Computed values

compound	space group	case	theory	volume [Å³/atom]
CRe2SiTh	Cmcm, orthorhombic	-	DFT-r2SCAN	16.2
B2BiLaO6	P1, triclinic	-	DFT-r2SCAN	13.0
BiAuO3	P-1	-	r²SCAN+D4	15.1
Ba2Li7Pd	R3m, rhombohedral	NSP calculation	DFT-r2SCAN	28.2